First-principles data

DFT (r2SCAN) gives trigonal Ti2Ni4Al3 (P-3m1) an interband ε2 (3 eV) of 24 and an interband ε2 (5 eV) of 7.9.
DFT (r2SCAN) predicts that orthorhombic ScHf5Zr6 (Cmmm) has an interband ε2 (3 eV) of 14 and an interband ε2 (5 eV) of 7.7.
DFT (r2SCAN) gives cubic Ca2PdAu (Fm-3m) an interband ε2 (0.5 eV) of 11, an interband ε2 (0.75 eV) of 9.1, an interband ε2 (1 eV) of 12, an interband ε2 (1.25 eV) of 18, an interband ε2 (1.5 eV) of 31 and an interband ε2 (2 eV) of 9.0.
DFT (r2SCAN) predicts that tetragonal Rh2Pt3Cu (P4/mmm) has an interband ε2 (3 eV) of 13 and an interband ε2 (5 eV) of 4.6.
DFT (r2SCAN) gives monoclinic Zr2ZnAs (P21/m) an interband ε2 (3 eV) of 14 and an interband ε2 (5 eV) of 9.1.
DFT (r2SCAN) gives monoclinic MgZr5In6 (C2/m) an interband ε2 (0.5 eV) of 57, an interband ε2 (0.75 eV) of 37, an interband ε2 (1 eV) of 26, an interband ε2 (1.25 eV) of 22, an interband ε2 (1.5 eV) of 22 and an interband ε2 (2 eV) of 19.
DFT (r2SCAN) gives Zr2BS MAX phase an interband ε2 (0.5 eV) of 1.9, an interband ε2 (0.75 eV) of 2.6, an interband ε2 (1 eV) of 4.3, an interband ε2 (1.25 eV) of 11, an interband ε2 (1.5 eV) of 17 and an interband ε2 (2 eV) of 13.
DFT (r2SCAN) gives tetragonal Ca2Au4SnGe3 (P-4m2) an interband ε2 (3 eV) of 13 and an interband ε2 (5 eV) of 6.1.
DFT (r2SCAN) gives rhombohedral Pr2Zn17 (R-3m) an interband ε2 (0.5 eV) of 77, an interband ε2 (0.75 eV) of 57, an interband ε2 (1 eV) of 44, an interband ε2 (1.25 eV) of 33, an interband ε2 (1.5 eV) of 31 and an interband ε2 (2 eV) of 30.
DFT (r2SCAN) gives monoclinic Cu5Au (Cm) an interband ε2 (0.5 eV) of 89, an interband ε2 (0.75 eV) of 24, an interband ε2 (1 eV) of 9.7, an interband ε2 (1.25 eV) of 7.2, an interband ε2 (1.5 eV) of 7.7 and an interband ε2 (2 eV) of 11.
DFT (r2SCAN) gives YPt2ZnAl (I-4m2) an interband ε2 (3 eV) of 9.8 and an interband ε2 (5 eV) of 6.1.
DFT (r2SCAN) predicts that Sr2Pt3GaSi4 (P-4m2) has an interband ε2 (3 eV) of 7.4 and an interband ε2 (5 eV) of 7.7.
DFT (r2SCAN) predicts that tetragonal TiNbMoPd (P4mm) has an interband ε2 (0.5 eV) of 78, an interband ε2 (0.75 eV) of 48, an interband ε2 (1 eV) of 44, an interband ε2 (1.25 eV) of 36, an interband ε2 (1.5 eV) of 36 and an interband ε2 (2 eV) of 36.
DFT (r2SCAN) predicts that monoclinic MgPtGa6 (C2/m) has an interband ε2 (0.5 eV) of 106, an interband ε2 (0.75 eV) of 86, an interband ε2 (1 eV) of 60, an interband ε2 (1.25 eV) of 43, an interband ε2 (1.5 eV) of 34 and an interband ε2 (2 eV) of 29.
DFT (r2SCAN) predicts that orthorhombic Sc2RhCuGa4 (Amm2) has an interband ε2 (0.5 eV) of 45, an interband ε2 (0.75 eV) of 30, an interband ε2 (1 eV) of 27, an interband ε2 (1.25 eV) of 30, an interband ε2 (1.5 eV) of 25 and an interband ε2 (2 eV) of 21.
DFT (r2SCAN) gives monoclinic Ca2MgRh2Sn3 (Cm) an interband ε2 (0.5 eV) of 71, an interband ε2 (0.75 eV) of 44, an interband ε2 (1 eV) of 26, an interband ε2 (1.25 eV) of 18, an interband ε2 (1.5 eV) of 13 and an interband ε2 (2 eV) of 13.
DFT (r2SCAN) gives Sc3Zn5 (I4/mmm) an interband ε2 (3 eV) of 16 and an interband ε2 (5 eV) of 8.9.
DFT (r2SCAN) gives HoNi2Si2 (I4/mmm) an interband ε2 (3 eV) of 9.8 and an interband ε2 (5 eV) of 7.9.
DFT (r2SCAN) predicts that hexagonal Ti3Mn3GeSi2 (P-62m) has an interband ε2 (3 eV) of 15 and an interband ε2 (5 eV) of 8.7.
DFT (r2SCAN) predicts that V2CuAu (P4mm) has an interband ε2 (0.5 eV) of 40, an interband ε2 (0.75 eV) of 39, an interband ε2 (1 eV) of 31, an interband ε2 (1.25 eV) of 24, an interband ε2 (1.5 eV) of 30 and an interband ε2 (2 eV) of 33.
DFT (r2SCAN) predicts that Ba2AuIn7 (P4mm) has an interband ε2 (0.5 eV) of 44, an interband ε2 (0.75 eV) of 29, an interband ε2 (1 eV) of 19, an interband ε2 (1.25 eV) of 23, an interband ε2 (1.5 eV) of 30 and an interband ε2 (2 eV) of 21.
DFT (r2SCAN) predicts that tetragonal Ir2SnSi2 (I4/mmm) has an interband ε2 (0.5 eV) of 65, an interband ε2 (0.75 eV) of 57, an interband ε2 (1 eV) of 49, an interband ε2 (1.25 eV) of 26, an interband ε2 (1.5 eV) of 15 and an interband ε2 (2 eV) of 15.
DFT (r2SCAN) gives Sc4Pd2CuIn (R-3m) an interband ε2 (3 eV) of 7.8 and an interband ε2 (5 eV) of 11.
DFT (r2SCAN) gives cubic Cu3Pd4O12 (Im-3) an interband ε2 (3 eV) of 12 and an interband ε2 (5 eV) of 6.2.
DFT (r2SCAN) gives rhombohedral Cu3Co3Se8 (R-3m) an interband ε2 (0.5 eV) of 34, an interband ε2 (0.75 eV) of 30, an interband ε2 (1 eV) of 15, an interband ε2 (1.25 eV) of 14, an interband ε2 (1.5 eV) of 19 and an interband ε2 (2 eV) of 16.
DFT (r2SCAN) gives orthorhombic Pt5Ga3 (Cmmm) an interband ε2 (3 eV) of 15 and an interband ε2 (5 eV) of 8.2.
DFT (r2SCAN) gives tetragonal Ti2Rh9Sn (P4/mmm) an interband ε2 (3 eV) of 26 and an interband ε2 (5 eV) of 6.9.
DFT (r2SCAN) predicts that tetragonal HfRh5In4 (P4/mmm) has an interband ε2 (0.5 eV) of 41, an interband ε2 (0.75 eV) of 37, an interband ε2 (1 eV) of 28, an interband ε2 (1.25 eV) of 21, an interband ε2 (1.5 eV) of 17 and an interband ε2 (2 eV) of 15.
DFT (r2SCAN) predicts that Zr5InSb2 (I4/mcm) has an interband ε2 (3 eV) of 11 and an interband ε2 (5 eV) of 9.4.
DFT (r2SCAN) gives orthorhombic FeZnGe (Pmmm) an interband ε2 (0.5 eV) of 25, an interband ε2 (0.75 eV) of 21, an interband ε2 (1 eV) of 19, an interband ε2 (1.25 eV) of 21, an interband ε2 (1.5 eV) of 20 and an interband ε2 (2 eV) of 23.
DFT (r2SCAN) predicts that tetragonal NbVRu (P4/nmm) has an interband ε2 (3 eV) of 31 and an interband ε2 (5 eV) of 13.
DFT (r2SCAN) predicts that tetragonal Mg2PdPt9 (P4/mmm) has an interband ε2 (0.5 eV) of 133, an interband ε2 (0.75 eV) of 97, an interband ε2 (1 eV) of 66, an interband ε2 (1.25 eV) of 46, an interband ε2 (1.5 eV) of 32 and an interband ε2 (2 eV) of 22.